{"formula": "(101)-oriented alpha-cristobalite SiO₂ with 4.9 Q3 Si-OH surface sites per nm²", "case": "band of the O-H stretch of weakly hydrogen-bonded OH bonded to Si (2 modes per cell) at the reacting site after the step O-H* + Si(nPr)Cl3 → O-Si(nPr)Cl2* + HCl, simulation cell of 1.6 nm²", "xc": "r2SCAN+rVV10", "remark": "such values missed their lab check in r2SCAN+rVV10; the product may have lower forms; rough for a hydrogen-bonded group", "anharmonicity-corrected wavenumber (Morse model) [1/cm]": 3544}
{"formula": "β-Si₃N₄(0001) (NH₂: 6.0 nm⁻², NH: 6.0 nm⁻²)", "case": "band of the N-H stretch of hydrogen-bonded NH bonded to two Si (2 modes per cell) at the reacting site after the step N-H* + SiMe2(NMe2)2 → N-SiMe(NMe2)2* + CH4, simulation cell of 1.5 nm²", "xc": "r2SCAN+rVV10", "remark": "such values missed their lab check in r2SCAN+rVV10; the product may have lower forms; rough for a hydrogen-bonded group", "anharmonicity-corrected wavenumber (Morse model) [1/cm]": 3147}
{"formula": "AlN(0001) slab with its topmost Al atoms present as 75% Al–OH and 25% Al–H₂O", "case": "band of the O-H stretch of hydrogen-bonded OH2 bonded to Al (the 3rd highest in wavenumber of 6 such; one mode per cell), simulation cell of 1.0 nm²", "xc": "r2SCAN+rVV10", "remark": "the slab has an unscreened polarization field; noisy force constants; rough for a hydrogen-bonded group", "anharmonicity-corrected wavenumber (Morse model) [1/cm]": 2657}
{"formula": "GaN(0001) slab with its topmost Ga atoms present as 75% Ga–OH and 25% Ga–H₂O", "case": "band of the O-H stretch of hydrogen-bonded OH2 bonded to Ga (the highest in wavenumber of 5 such; one mode per cell), simulation cell of 1.0 nm²", "xc": "r2SCAN+rVV10", "remark": "the slab has an unscreened polarization field; rough for a hydrogen-bonded group", "anharmonicity-corrected wavenumber (Morse model) [1/cm]": 3038}
{"formula": "hydroxyl-covered (0001) face of alpha-Al₂O₃ with 15.3 bridged OH groups/nm²", "case": "band of the O-H stretch of hydrogen-bonded OH bonded to two Al (one mode per cell) at the reacting site before the step O-MoF5* + H2O → O-MoF4(OH)* + HF (earlier: MoF6 binds at O-H and loses F as HF), simulation cell of 1.4 nm²", "xc": "r2SCAN+rVV10", "remark": "such values missed their lab check in r2SCAN+rVV10; rough for a hydrogen-bonded group", "anharmonicity-corrected wavenumber (Morse model) [1/cm]": 3627}